Hf3Co2Ni4Si6 [No. 12], point defect Pt_Ni (site 1 of 2), 1 in 12 | GGA-PBEsol | substitution energy 0.00 eV